acac* → CH3CCHC(CH3)O* + O* step on an Al-terminated NiAl(100) slab, acac: acetylacetonate / optB88-vdW//rev-vdW-DF2 (remark: not checked against measurements) / reaction energy (each species adsorbed separately): -1.03 eV
aqueous Ge(OH)F2-SiH3 + OH⁻ reaction (Ge–Si cleavage, SiGe cluster model), with 3 extra explicit water molecules and 1 M etchant, via an associative route / PBE0-D3(BJ)/SMD//B3LYP-D4 (remark: this method missed its lab check) / Gibbs energy of the reactant complex relative to the separated reactants (25 °C): -9.5 kJ/mol / Gibbs energy of the first transition state relative to the separated reactants (Ge-O forms and H transfer, 25 °C): 12.7 kJ/mol / Gibbs energy of the intermediate relative to the separated reactants (adduct, 25 °C): -47.7 kJ/mol / Gibbs energy of the second transition state relative to the separated reactants (Ge-Si breaks and H transfer, 25 °C): 92.6 kJ/mol / Gibbs energy of the product complex relative to the separated reactants (25 °C): -63.4 kJ/mol